At the optB88-vdW//r2SCAN+rVV10 level, the reaction Ru(chd)(CO)3 → RuC9H8O3(NH2)* (in which the surface's Si-N bond parts, with what it took from the surface in brackets; Ru(chd)(CO)3 = tricarbonyl(1,3-cyclohexadiene)ruthenium) at a full inhibitor layer of acetic acid (bound by AcOH + NH2* → C2H3O2* + NH3; 4.3 per nm²), less one molecule per cell, on amorphous Si3N4 with 4.3 NH2 and 4.3 NH per nm² (1.16 nm² cell) (remark: not checked against measurements; its edge-sharing tetrahedra may be unusually reactive; one patch of a glass that a learned potential made; the slab has a lower form) shows a transition-state energy (relative to the separated reactants) of 0.49 eV, an activation barrier (from the adsorbed state) of 1.47 eV, a shift of the transition-state energy by the inhibitor (inhibited less uninhibited surface, each at its best site) of -0.29 eV and a reaction energy (from the separated reactants to the adsorbed products) of -0.91 eV.
According to PBE0-D3(BJ)//ωB97X-D3(BJ), the gas-phase DEA reaction HOI + e⁻ → OH + I⁻ (remark: not checked against measurements) has a thermochemical threshold energy at 0 K of -1.02 eV.
At the transition-state theory on ωB97M-V//r2SCAN+rVV10 level, the reaction O-H* + Ru(acac)2(CO)2 → O-Ru(acac)(CO)2* + Hacac (Ru(acac)2(CO)2 = bis(acetylacetonato)dicarbonylruthenium) at a full inhibitor layer of (dimethylamino)trimethylsilane (bound by SiMe3(NMe2) + H* → SiC3H9* + C2H7N; 2.8 per nm²), less one molecule per cell, on amorphous SiO2 with 4.1 OH/nm² (10 Pa gas pressure, 1.45 nm² cell) (remark: not checked against measurements; one patch of a glass that a learned potential made; the slab has a lower form; with estimated vibrations) shows a Arrhenius activation energy of desorption of the gaseous product (250 °C) of 0.93 eV and a log10 of the rate constant of desorption of the gaseous product in s⁻¹ (250 °C) of 9.9.
At the r2SCAN ΔSCF on HSE06 geometries level, an O atom (bonded to 4 Hf at 2.13 to 2.28 Å; 4.8 Å into the amorphous HfO2 from the interface) in a stack of HfO2 on In2O3 (both amorphous) (remark: atoms' shifts narrowly missed their lab check; one small model of the interface; includes this model's interface dipole) shows a core-level O 1s binding-energy shift (relative to the mean line inside the amorphous In2O3) of -0.05 eV.